## Y₂Pd₆B (112) in P4/mmm
r2SCAN results
vacuum work function: 4.26 eV

## Cs₂In₂SiSe₆ in I4/mcm
HSE06 results
calculated direct gap Eg^dir: 3.20 eV
calculated fundamental gap including spin–orbit effects: 3.10 eV